DFT results

Q: What does DFT-PBEsol give for RuCo6Ag3 in P3m1 (uniaxial [1-100] strain of +3.6%, laterally clamped)?
A: The density of states within about 0.2 eV of the Fermi level is 0.829 states/eV per atom, the spin polarisation near the Fermi level is -37.88 %, the largest spin moment on one atom is 1.790 μB, the energy relative to the unstrained cell is 15.39 meV/atom and the uniaxial stress, positive in tension is 10.12 GPa.

Q: What does DFT (LDA) give for BaNiBi2 in Cmcm?
A: The density of states within about 0.2 eV of the Fermi level is 0.397 states/eV per atom.